Cs1 F1 H2 Na2 (Immm); PBEsol+D3 (remark: doubtful: it includes the strain energy of another functional's geometry); E_form: -1.17 eV atom⁻¹
Ag1 O3 Te1 (P21/m), point defect As_Te (6-fold site), 1 of 8 replaced; SevenNet-0 (machine-learned potential); substitution energy: -0.29 eV
Ga8Al3 (C2/m); r2SCAN+SOC; N(E) within ~0.4 eV of EF: 0.349 states/eV per atom
Ag3 Ca2 In2 (C2/m); DFT (PBEsol); N(E) within ~0.2 eV of EF: 0.520 states/eV per atom